dissociative electron ionisation of an isolated C2F molecule giving neutral C2, F⁺ and 2 outgoing electrons (parent molecule: fluoroethynyl radical) was studied in CCSD(T)//ωB97X-D3(BJ) (remark: not checked against measurements), where its 0 K thermochemical limit for the reaction equals 21.98 eV.